When 4H-tin disulfide ((0001) in-plane biaxial strain of +3%) is calculated with rev-vdW-DF2, the V/N is 23.8 A^3/atom.
We ran PBEsol on Ba2 Ca1 Zn1 (Cmm2, orthorhombic) (remark: doubtful: it relaxed to a cell whose proportions differ from the given one's by over 8%) and found that its V/N is 39.3 A^3/atom.
We ran r²SCAN on Na1 Sb1 Se2 (R-3m, rhombohedral) and found that its V/N is 25.8 A^3/atom.
We ran r²SCAN on Al1 C3 Ga2 W6 (Cm, monoclinic) and found that its V/N is 13.0 A^3/atom.